DFT results

According to r2SCAN, O1 Zr3 (#150) has a shear modulus of 64 GPa and a Young's modulus of 166 GPa.
According to r2SCAN, B4 Mg1 (#62) has a net magnetic moment μ of 0.00 μB per atom.
At the r2SCAN level, interstitial H in Rh5Cu (P4/mmm) (remark: in a cell of 24 atoms) shows a H binding energy (one added atom) of -0.11 eV and a relaxation volume of one H interstitial of 2.5 Å³.
According to r2SCAN, MgTi3C2N2 (R-3m) has an enthalpy of formation of -1.26 eV atom⁻¹.
At the HSE06 level, LiH2AsO4 (C2) shows a calculated smallest valence-to-conduction band separation at the same k-point of 6.45 eV.
At the r²SCAN+D4 level, a (0 1 0)-oriented surface of Hg1 La1 Sb1 (#63) shows a vacuum work function of 4.27 eV.
At the r²SCAN+U, scaled to measurement level, grossular (Ca3Al2Si3O12) shows a r2SCAN+U-derived photon energy of Mn(II) emission of 2.11 eV.
According to r2SCAN, B2 N2 Ni1 Pd1 Sr2 (#115) has a volume per atom of 14.0 Å3/atom.